Calculations on Eu3TiPt4 (space group P4/mmm) with PET-OMat-S (machine-learned potential) yield a c44 of 30.27 GPa, a ν_H of 0.368, a longitudinal wave velocity of the polycrystalline aggregate of 3.182 km/s, a transverse wave speed c_T in a polycrystalline solid of 1.456 km/s and an elastic Debye temperature θ_D of 176.6 K.
Calculations on Mg4HfAg5 (space group P4/mmm, No. 123) with PET-OMat-S (machine-learned potential) yield a c44 of 49.05 GPa, a ν_H of 0.324, a longitudinal wave velocity of the polycrystalline aggregate of 3.858 km/s, a transverse wave speed c_T in a polycrystalline solid of 1.968 km/s and an elastic Debye temperature θ_D of 247.1 K.
With PET-OMat-S (machine-learned potential), we obtain for Y2Pt4InGa (space group P-3m1) a c44 of 42.20 GPa, a ν_H of 0.346, a longitudinal wave velocity of the polycrystalline aggregate of 3.833 km/s, a transverse wave speed c_T in a polycrystalline solid of 1.859 km/s and an elastic Debye temperature θ_D of 229.6 K.
With PET-OMat-S (machine-learned potential), we obtain for Mo2RuCo3 (space group R-3m, No. 166) a c44 of 116.4 GPa, a ν_H of 0.284, a longitudinal wave velocity of the polycrystalline aggregate of 6.188 km/s, a transverse wave speed c_T in a polycrystalline solid of 3.400 km/s and an elastic Debye temperature θ_D of 483.1 K.